Calculated properties

With transition-state theory on ωB97M-V//PBE0-D3(BJ), we obtain for the gas-phase reaction Ge(NEtMe)2 → GeH(NEtMe) + MeN=CHMe (remark: not checked against measurements) a log10 k_uni (s⁻¹) in the high-pressure limit at 200 °C of -3.3, a log10 k_uni (s⁻¹) in the high-pressure limit at 300 °C of -0.3 and a log10 k_uni (s⁻¹) in the high-pressure limit at 400 °C of 1.9.
Calculations on the reaction [C2H5O]* + Hf(MeCp)2Me(OMe) → Me* + [C2H5O]Hf(MeCp)2(OMe) (Hf(MeCp)2Me(OMe) = methoxo(methyl)bis(methylcyclopentadienyl)hafnium) at a full inhibitor layer of ethanol (bound by EtOH → C2H5O* + ½ H2; 4.7 per nm²) on pristine Cu(111) (1.48 nm² periodic slab model) with rev-vdW-DF2//r2SCAN+rVV10 (remark: not checked against measurements; an unconfirmed saddle) yield a transition-state energy referenced to the reactants at infinite separation of 0.86 eV and an activation energy from the adsorbed state of 1.40 eV.
Calculations on the K–Tc pair (neutral atoms, isolated) (zero of energy at infinitely separated atoms, lowest electronic state obtained) with scalar-relativistic MP2 (remark: not checked against measurements) yield an interaction energy at a separation of 1.3 Å of 33.37 eV, an interaction energy at a separation of 1.4 Å of 22.08 eV, an interaction energy at a separation of 1.5 Å of 14.41 eV, an interaction energy at a separation of 1.6 Å of 9.406 eV, an interaction energy at a separation of 1.8 Å of 4.317 eV and an interaction energy at a separation of 2 Å of 2.343 eV.
With transition-state theory on HSE06-D3(BJ)//r2SCAN+rVV10, we obtain for the reaction O-H* + IMe → O* and (IMe·H)* (IMe = 1,3-dimethylimidazol-2-ylidene) on a-SiO₂ slab with 4.1 surface OH per nm² (at a gas pressure of 10 Pa, in a 1.45 nm² simulation cell) (remark: r2SCAN+rVV10 missed its lab check on sticking probabilities; no saddle was found; one patch of a glass that a learned potential made; the reference surface relaxed to a lower form; the slab has a lower form) a log10 of the forward turnover frequency in s⁻¹ at 250 °C, neglecting the reverse reaction of 4.4.
With PBEsol on rescaled r2SCAN geometries, we obtain for a freestanding 0.61 nm (111) film of CoSi₂ (cobalt disilicide) (Fm3̄m) (6-atomic-layer slab, Si-terminated on both sides, unrelaxed spacing of 0.77 Å to the subsurface Co layer) a Fermi-level DOS per atom of 0.538 states/(eV atom).
Calculations on the reaction [Ru(H₂O)₆]³⁺ + CO₃²⁻ ⇌ [Ru(HCO₃)(OH)(H₂O)₄]⁺ + H₂O in aqueous solution (ligand, in any protonation state: carbonate) with r2SCAN-D4/SMD//B3LYP-D4 with 12 explicit outer waters (remark: the same calculation in ωB97M-V/SMD missed its lab check; the method's mean absolute error on like measurements is 1.9 log units) yield a log10 of the complex formation constant at 25 °C of 14.6.
With HSE06 on r2SCAN+rVV10 geometries, we obtain for a freestanding (101)-oriented Hf₀.₅Zr₀.₅O₂ thin film 6 cation layers thick, cut from the ferroelectric orthorhombic Pca2_1 phase (spontaneous polarization along c, Hf/Zr/Hf/Zr plane sequence, 1 OH⁻/37 Å² added to the + face, 1 H⁺/37 Å² to the − face) (remark: not checked against measurements; sensitive to the arrangement of H) a vacuum level step across the film (positive-polarization side minus negative-polarization side) of 0.09 eV and a ΔIP vs. bare film (bulk VBM reference, mean of both surfaces) of -0.78 eV.
Calculations on anti-site disordering in HfAl (Cmcm) (long-range atomic order 0.00, ordered limit 1, random limit 0) with r2SCAN on PBEsol geometries (remark: the lattice partly rebuilt itself on relaxing; a cell changed shape, which a film might not allow) yield a Fermi-level DOS per atom of 0.60 states/(eV atom) and an energy per atom relative to the perfect crystal of 0.224 eV/atom.